DFT results

Compound & Space group & System & Functional & Calculated VBM–CBM gap [eV] \\
\hline
Ga$_{6}$N$_{3}$P$_{2}$As & P3m1 & +2.4% biaxial strain parallel to (0001) & LDA & 0.0 \\